Simulation summary

| compound | symmetry | system | method | calculated energy gap [eV] | observed |
|---|---|---|---|---|---|
| delta′-Ti₂N | - | (001)-plane biaxial strain: -1.5% | LDA | 0.0 | - |
| ordered Hf₀.₅Ti₀.₅O₂ | C2/m | - | HSE06 | 4.3 | Hf0.5Ti0.5O2 (orthorhombic, Pbcn): optical gap = 3.42 eV (nanostructure, nanocrystalline sputtered film, allowed indirect transition, optical transmission) |